Calculated properties

- BaMgZnGa2 (F222): vdW-DF2 (remark: doubtful: it includes the strain energy of another functional's geometry) enthalpy of formation -0.34 eV atom⁻¹
- Ti3NbCu3 (R3m): DFT-r2SCAN enthalpy of formation 0.15 eV atom⁻¹
- HfMoSe3Te (P3m1): r²SCAN+rVV10 enthalpy of formation -0.88 eV atom⁻¹
- NbTiSnS6 (P3m1): PET-OMAD-S (machine-learned potential) (remark: doubtful: it includes the strain energy of another functional's geometry) enthalpy of formation -0.93 eV atom⁻¹
- Ba2SrIrSe6 (Fm-3m): DFT-HSE06 (remark: doubtful: it includes the strain energy of another functional's geometry) enthalpy of formation -1.08 eV atom⁻¹
- Hf5NbC3 (P31m): DFT-HSE06 enthalpy of formation -0.70 eV atom⁻¹
- BaSrAl4S8 (C222): DFT-r2SCAN enthalpy of formation -1.73 eV atom⁻¹
- Ga5N3As2 (I4/mmm): DFT-PBEsol enthalpy of formation 0.24 eV atom⁻¹
- Co5RuAl6 (Cmmm): PET-OMat-S (machine-learned potential) enthalpy of formation -0.62 eV atom⁻¹
- MnCr2SiSe6 (R3): TM (remark: doubtful: it includes the strain energy of another functional's geometry) enthalpy of formation -0.45 eV atom⁻¹
- CdSnCl6 (R-3): DFT-PBEsol enthalpy of formation -1.01 eV atom⁻¹
- SnC8Si3 (P3m1): mBEEF (remark: doubtful: it includes the strain energy of another functional's geometry) enthalpy of formation 0.56 eV atom⁻¹
- TaIr3Al2 (P63/mmc): PET-OMAD-S (machine-learned potential) enthalpy of formation -0.74 eV atom⁻¹
- Ba2Mo2NO5 (P4/mmm): DFT-HSE06 enthalpy of formation -2.13 eV atom⁻¹
- NiIr2Si2 (P-3m1): DFT-HSE06 enthalpy of formation -0.66 eV atom⁻¹
- LaY2RhPd2Ge3 (Amm2): DFT-PBEsol enthalpy of formation -0.94 eV atom⁻¹